First-principles data

* Sc7Ir2Te2 in Imm2: DFT (r2SCAN) bandgap calculated with spin–orbit coupling (SOC) 0.00 eV
* Cs3Pu4Br12 in Immm: r²SCAN+rVV10 bandgap calculated with spin–orbit coupling (SOC) 0.00 eV
* HfTiC in P3m1: DFT (r2SCAN) bandgap calculated with spin–orbit coupling (SOC) 0.00 eV
* Tl2Cr2GeTe6 in C2/m: r²SCAN+rVV10 bandgap calculated with spin–orbit coupling (SOC) 0.00 eV
* CaZn2Sn2 in P2_1/m: DFT (r2SCAN) bandgap calculated with spin–orbit coupling (SOC) 0.00 eV
* AgAu4Zn15 in P4/mmm: DFT (r2SCAN) bandgap calculated with spin–orbit coupling (SOC) 0.00 eV
* Cs2RhNp2Se6 in P-1: r²SCAN+rVV10 bandgap calculated with spin–orbit coupling (SOC) 0.00 eV
* Ba4Pt3Zn in Pmm2: DFT (r2SCAN) bandgap calculated with spin–orbit coupling (SOC) 0.00 eV
* SrHfTaIr2 in I-4m2: DFT (r2SCAN) bandgap calculated with spin–orbit coupling (SOC) 0.00 eV
* Y7Ga2Te2 in Imm2: DFT (r2SCAN) bandgap calculated with spin–orbit coupling (SOC) 0.00 eV
* Na2CaBiF8 in Pmmm: DFT (r2SCAN) bandgap calculated with spin–orbit coupling (SOC) 0.00 eV
* Ba3SnBr2 in Immm: hybrid DFT (HSE06) bandgap calculated with spin–orbit coupling (SOC) 0.00 eV
* Sc3Zr3PdTe2 in P-62m: DFT (r2SCAN) bandgap calculated with spin–orbit coupling (SOC) 0.00 eV
* PtAuTe3 in P2_1/m: hybrid DFT (HSE06) bandgap calculated with spin–orbit coupling (SOC) 0.00 eV
* ZrVSn in I4/mmm: DFT (r2SCAN) bandgap calculated with spin–orbit coupling (SOC) 0.00 eV
* Sr2MnPt4Sn3 in P-4m2: DFT (r2SCAN) bandgap calculated with spin–orbit coupling (SOC) 0.00 eV
* Sn5As4S in I4/mmm: hybrid DFT (HSE06) bandgap calculated with spin–orbit coupling (SOC) 0.00 eV
* SrPtTe in P63/mmc: r²SCAN+rVV10 bandgap calculated with spin–orbit coupling (SOC) 0.00 eV
* PuAgCd in P-6m2: DFT (r2SCAN) bandgap calculated with spin–orbit coupling (SOC) 0.00 eV
* Mg2Pt2Al3 in C2/m: DFT (r2SCAN) bandgap calculated with spin–orbit coupling (SOC) 0.00 eV
* Sr6PdBi2 in P-62m: r²SCAN+rVV10 bandgap calculated with spin–orbit coupling (SOC) 0.00 eV
* Fe4SnSb12 in Im-3: DFT (r2SCAN) bandgap calculated with spin–orbit coupling (SOC) 0.00 eV
* Cu3SbTe4 in Pmn2_1: r²SCAN+rVV10 bandgap calculated with spin–orbit coupling (SOC) 0.00 eV
* Ta4CTe5 in C2/m: hybrid DFT (HSE06) bandgap calculated with spin–orbit coupling (SOC) 0.00 eV